Simulation summary

CoWP (Pnma, orthorhombic), +3% biaxial strain in the (001) plane
functional: PBE
longest distance from W to its first shell of neighbours: 3.179 Å
strain normal to the (001) plane: -2.238 %

TaWN2 (Pmm2, orthorhombic), +3% biaxial strain in the (100) plane
functional: PBE
longest distance from W to its first shell of neighbours: 2.240 Å
strain normal to the (100) plane: -1.612 %

TiMo2WTe8 (Pmm2, orthorhombic), +3% biaxial strain in the (010) plane
functional: rev-vdW-DF2
longest distance from W to its first shell of neighbours: 2.757 Å
strain normal to the (010) plane: -2.059 %

TiW3 (C2/m), +1% uniaxial strain along [010]
functional: r2SCAN
longest distance from W to its first shell of neighbours: 3.183 Å
mean transverse strain: -0.336 %

TaWAs2 (Pmm2), -3.6% biaxial strain in the (100) plane
functional: r2SCAN
longest distance from W to its first shell of neighbours: 2.544 Å
strain normal to the (100) plane: 3.707 %

W3MoS8 (Pmm2, orthorhombic), -1.5% biaxial strain in the (010) plane
functional: PBE+D3(BJ)
longest distance from W to its first shell of neighbours: 2.398 Å
strain normal to the (010) plane: 0.508 %

WReS4 (Cm, monoclinic), -1.5% biaxial strain in the (100) plane
functional: r²SCAN+D3(BJ)
longest distance from W to its first shell of neighbours: 2.433 Å
strain normal to the (100) plane: 1.130 %

WMo3S4Te4 (Pm, monoclinic), +1% biaxial strain in the (001) plane
functional: r²SCAN+D3(BJ)
longest distance from W to its first shell of neighbours: 2.847 Å
strain normal to the (001) plane: -1.104 %

Nb2WMo (P2/m), -2.4% biaxial strain in the (100) plane
functional: LDA
longest distance from W to its first shell of neighbours: 2.840 Å
strain normal to the (100) plane: 3.363 %

W3MoS5Se3 (Pm, monoclinic), at 4 GPa
functional: rev-vdW-DF2
longest distance from W to its first shell of neighbours: 2.528 Å
change in volume: -6.515 %

W2GeSi3 (Amm2, orthorhombic), -3% biaxial strain in the (100) plane
functional: PBEsol
longest distance from W to its first shell of neighbours: 2.648 Å
strain normal to the (100) plane: 1.098 %

W2MoSi6 (C2/m, monoclinic), +0.5% biaxial strain in the (001) plane
functional: PBEsol
longest distance from W to its first shell of neighbours: 2.626 Å
strain normal to the (001) plane: -0.175 %

W3MoSe8 (Imm2, orthorhombic), +3% uniaxial strain along [001]
functional: rVV10
longest distance from W to its first shell of neighbours: 2.599 Å
mean transverse strain: -0.589 %

NbW2CN2 (Cm, monoclinic), +0.75% biaxial strain in the (001) plane
functional: PBEsol
longest distance from W to its first shell of neighbours: 2.219 Å
strain normal to the (001) plane: -0.495 %

WMo3Te8 (Imm2, orthorhombic), -1.2% uniaxial strain along [010]
functional: rev-vdW-DF2
longest distance from W to its first shell of neighbours: 2.735 Å
mean transverse strain: 0.102 %

W2MoO9 (Cmmm), at 7.5 GPa
functional: PBE
longest distance from W to its first shell of neighbours: 1.901 Å
change in volume: -4.049 %